crystal & symmetry & case & theory & two-signed thermoelectric power at T = 300 K [μV K⁻¹] \\
\hline
Bi2Sb2Te3 & R-3m & temperature: 300, doping: 20 & r²SCAN & 0 \\